First-principles data

We ran HSE06 hybrid DFT on Se on O's site in monoclinic HfO2 (P21/c) (on the O site with 4 Hf neighbours at a mean 2.20 Å, net spin 1 μB at charge +5 and 0 μB at charge +4) (remark: it has rearranged away from the named sites; one charge is never the lowest (negative U); an unsure charge correction; such values missed their lab check) and found that its relaxation energy in charge state +5, from the equilibrium geometry of charge state +4 is 0.80 eV, its mean number of phonons emitted (Huang–Rhys factor) on relaxing in charge state +5 from the charge +4 geometry is 23, its effective phonon energy ħΩ in charge state +5, along the +5/+4 configuration coordinate is 26 meV, its relaxation energy in charge state +4, from the equilibrium geometry of charge state +5 is 0.95 eV, its mean number of phonons emitted (Huang–Rhys factor) on relaxing in charge state +4 from the charge +5 geometry is 27 and its effective phonon energy ħΩ in charge state +4, along the +5/+4 configuration coordinate is 29 meV.